DFT results

We ran PET-MAD-S 1.6+D3(BJ) (machine-learned potential) on ordered SnSe1.25S0.75 (space group Pm, monoclinic) and found that its formation energy from the elements is -0.5 eV atom⁻¹.
We ran DFT (LDA) on F3Y (space group Pmmn, orthorhombic) (remark: doubtful) and found that its effective mass of electrons is 2.53 m0.
We ran WC on NbTe (space group P6_3/mmc, hexagonal) (+2% biaxial strain in the (11-20) plane) and found that its cell volume per atom is 23 A^3/atom.
We ran DFT-PBEsol on BCU (space group Cmcm, orthorhombic) (+2.4% biaxial strain in the (001) plane) and found that its theoretical energy gap is 0.0 eV.
When In4Al3Sb7 (space group R3m) (R3m order with 43% unlike pairs) is calculated with DFT-PBEsol, the formation energy from the elements is -0.1 eV atom⁻¹.
We ran rVV10 on Mo2Ta2S3Te5 (space group P3m1) and found that its magnetization M is 0.1 μB per atom.
We ran r²SCAN+D3(BJ) on Ge2S2SeTe (space group Pm) (+1.5% biaxial strain in the (100) plane) (remark: doubtful) and found that its strain-induced change in total energy is 4.491 meV atom⁻¹.
When Ti2ZnZr2 (space group Cmmm, orthorhombic) is calculated with PET-OMat-S (machine-learned potential), the incompressibility is 90 GPa.
When Sr2SiCN4 (space group C2/m) is calculated with WC, the effective mass of electrons is 0.57 m0.
We ran vdW-DF2 on In3Pd2 (space group P-3m1, trigonal) (-1% biaxial strain in the (10-10) plane) and found that its theoretical energy gap is 0.0 eV.
We ran DFT-PBEsol on GeO2S2Sr2 (space group C2/m, monoclinic) and found that its theoretical energy gap is 2.1 eV.
We ran PET-OMat-S (machine-learned potential) on FeMn2Ni4Pt (space group Pmmm, orthorhombic) (remark: not the ground state) and found that its lowest ω_opt(Γ) (< 0 if imaginary) is 115.9 cm⁻¹.
When Ni4CuAgIn6 (space group P2/m) is calculated with DFT-r2SCAN, the cell volume per atom is 18 A^3/atom.
We ran DFT-PBEsol on Al2InP2Sb (space group Cm, monoclinic) (remark: without LO-TO splitting) and found that its ω_max(Γ) is 432 cm⁻¹.
When Pb2SnS3 (space group Pmmn) (-1% biaxial strain in the (001) plane) is calculated with DFT (LDA), the strain-induced change in total energy is 2.924 meV atom⁻¹ and the mean in-plane stress σ∥ (positive = tensile) is -1.925 GPa.
We ran DFT-r2SCAN on C4TiV2W (space group C2/m, monoclinic) and found that its incompressibility is 321 GPa.
When Mg8S3Se4Te (space group P4/mmm) is calculated with DFT-r2SCAN, the formation energy from the elements is -1.4 eV atom⁻¹.
We ran DFT-r2SCAN on ordered Ta8CuAuAl0.5Ga1.5 (space group I422, tetragonal) (at 4.5 GPa) and found that its DOS within ~0.4 eV of EF is 0.599 states/eV per atom.
We ran DFT-PBEsol on BeCu2PbSe4 (space group Ama2) and found that its cell volume per atom is 22 A^3/atom.
We ran PET-OMat-S (machine-learned potential) on Ru2Co3Si10 (space group R-3m) and found that its GH is 49.74 GPa, its Hill Young's modulus EH is 134.8 GPa, its elastic tensor component C11 is 208.3 GPa, its elastic tensor component C12 is 109.1 GPa, its elastic tensor component C13 is 136.9 GPa and its elastic tensor component C33 is 225.3 GPa.
We ran WC on Mg5S4Te2Zn (space group P3m1, trigonal) and found that its theoretical energy gap is 0.7 eV.
We ran DFT-HSE06 on ordered Cd0.25Zn0.75S0.5Te0.5 (space group R3m, rhombohedral) and found that its theoretical energy gap is 0.7 eV.
When Co10MoNb (space group R-3, rhombohedral) is calculated with BEEF-vdW, the magnetization M is 1.0 μB per atom.
When Fe3Ni2 (space group I4/mmm, tetragonal) is calculated with PBEsol+DMFT, the largest persistent d-electron local moment in the paramagnet is 2.135 μ_B and the largest instantaneous d-shell magnetic moment is 2.516 μ_B.